Task: estimate the HSE06 result for molybdenum at an interstitial site (Mo(i)) in 3C-SiC (F-43m, cubic).
Answer: distance from the Mo atom to its nearest neighbour, C (charge +3) 1.90 Å, distance from the Mo atom to its nearest neighbour, C (charge +2) 2.00 Å, distance from the Mo atom to its nearest neighbour, Si (charge +1) 2.15 Å and distance from the Mo atom to its nearest neighbour, Si (charge 0) 2.13 Å